Simulation summary

| Formula | Space group | Case | Theory | Remark | Result |
|---|---|---|---|---|---|
| Hf3GeO8 | P-43m | +1% biaxial strain in the (111) plane | DFT-PBE | doubtful | harmonic mean of the directional hole effective masses 2.721 mₑ |
| PbSnSeTe | R3m | -2.4% biaxial strain parallel to (0001) | DFT-HSE06 | - | calculated band gap 0.00 eV |
| GdRe4P12 | Im-3 | - | PBE+U | - | largest local magnetic moment (spin contribution) 6.890 μB |
| Ga | I-43d | +3% uniaxial strain along [110] | DFT (LDA) | - | density of states within about 0.2 eV of the Fermi energy 0.438 states/eV per atom |